{"compound": "cesium sodium iridium oxide (Cs3NaIrO4)", "space_group": "No. 15", "method": "r²SCAN shifted to the HSE06 gap", "long-wavelength index of refraction": 1.91, "ion-clamped dielectric constant": 3.63, "RI at 589 nm": 2.00, "birefringence in the long-wavelength limit": 0.180, "double refraction for 589 nm light": 0.243, "absorption threshold for vertical transitions at α = 1 μm⁻¹ [eV]": 2.47}
{"compound": "potassium strontium zinc oxide (K2SrZn2O4)", "space_group": "No. 12", "method": "r²SCAN shifted to the HSE06 gap", "long-wavelength index of refraction": 1.76, "ion-clamped dielectric constant": 3.08, "RI at 589 nm": 1.80, "birefringence in the long-wavelength limit": 0.100, "double refraction for 589 nm light": 0.111, "Abbe number Vd": 25}
{"compound": "lithium thallium indium fluoride (Li2TlInF6)", "space_group": "No. 148", "method": "r²SCAN shifted to the HSE06 gap", "long-wavelength index of refraction": 1.56, "ion-clamped dielectric constant": 2.42, "RI at 589 nm": 1.58, "birefringence in the long-wavelength limit": 0.002, "double refraction for 589 nm light": 0.001, "Abbe number Vd": 41}
{"compound": "chalcopyrite CuGaS2", "space_group": "I-42d", "method": "r²SCAN shifted to the HSE06 gap", "long-wavelength index of refraction": 2.58, "ion-clamped dielectric constant": 6.63, "RI at 589 nm": 2.81, "birefringence in the long-wavelength limit": 0.016, "double refraction for 589 nm light": 0.019, "absorption threshold for vertical transitions at α = 1 μm⁻¹ [eV]": 2.26, "expt.": "refractive index = 2.67 (chalcopyrite), electronic permittivity = 6.15 (298 K), size of the birefringence = 0.0057 (ne < no)"}
{"compound": "Tl2HgUCl6", "space_group": "P1", "method": "r²SCAN+U shifted to the HSE06 gap", "long-wavelength index of refraction": 1.80, "ion-clamped dielectric constant": 3.23, "RI at 589 nm": 1.84, "birefringence in the long-wavelength limit": 0.039, "double refraction for 589 nm light": 0.046, "Abbe number Vd": 24}
{"compound": "NaPuMoO4(SO4)", "space_group": "No. 82", "method": "r²SCAN shifted to the HSE06 gap", "long-wavelength index of refraction": 1.90, "ion-clamped dielectric constant": 3.61, "RI at 589 nm": 1.94, "birefringence in the long-wavelength limit": 0.046, "double refraction for 589 nm light": 0.060, "Abbe number Vd": 25}
{"compound": "calcium indate", "space_group": "No. 227", "method": "r²SCAN shifted to the HSE06 gap", "long-wavelength index of refraction": 1.88, "ion-clamped dielectric constant": 3.54, "RI at 589 nm": 1.92, "Abbe number Vd": 31, "absorption threshold for vertical transitions at α = 1 μm⁻¹ [eV]": 4.34, "calculated absorption onset relative to the band gap [eV]": 0.77}
{"compound": "lithium calcium neptunium oxide (LiCaNpO5)", "space_group": "No. 15", "method": "r²SCAN shifted to the HSE06 gap + spin-orbit coupling", "long-wavelength index of refraction": 2.01, "ion-clamped dielectric constant": 4.05, "RI at 589 nm": 2.09, "birefringence in the long-wavelength limit": 0.073, "double refraction for 589 nm light": 0.045, "absorption threshold for vertical transitions at α = 1 μm⁻¹ [eV]": 2.88}